Simulation summary

When monoclinic Li25Zr12CN23 [Cm, monoclinic] is calculated with r2SCAN, the volumetric mass density is 4.33 g/cm3, the energy relative to the most stable decomposition products is 33 meV per atom and the atomization energy per atom is 4.92 eV per atom.

When monoclinic KNbSe2 [Cm, monoclinic] is calculated with r²SCAN+rVV10, the volumetric mass density is 5.10 g/cm3, the energy relative to the most stable decomposition products is 33 meV per atom and the atomization energy per atom is 4.45 eV per atom.

We ran r²SCAN+rVV10 on tetragonal K8Hg2In5VTe16 [I-4m2, tetragonal] and found that its volumetric mass density is 5.24 g/cm3, its energy relative to the most stable decomposition products is 36 meV per atom and its atomization energy per atom is 2.88 eV per atom.

We ran r²SCAN+rVV10 on monoclinic CsPt2GaSe6 [P2/m, monoclinic] and found that its volumetric mass density is 6.08 g/cm3, its energy relative to the most stable decomposition products is 71 meV per atom and its atomization energy per atom is 3.89 eV per atom.

When hexagonal V14Ge7C8 [P-6m2, hexagonal] is calculated with r2SCAN, the volumetric mass density is 6.51 g/cm3, the energy relative to the most stable decomposition products is 28 meV per atom, the atomization energy per atom is 5.78 eV per atom and the total density of states (TDOS) at EF is 0.65 per eV per atom.

When rhombohedral La2GaAlO6 [R-3, rhombohedral] is calculated with r2SCAN, the volumetric mass density is 6.89 g/cm3, the energy relative to the most stable decomposition products is 4 meV per atom and the atomization energy per atom is 6.42 eV per atom.

When triclinic LiSc8(NH)(NH2)3F20 [P1, triclinic] is calculated with r2SCAN, the volumetric mass density is 2.78 g/cm3, the energy relative to the most stable decomposition products is 29 meV per atom and the atomization energy per atom is 5.26 eV per atom.

When In4TeSe5 [P2] is calculated with r²SCAN+rVV10, the volumetric mass density is 6.06 g/cm3 and the atomization energy per atom is 3.26 eV per atom.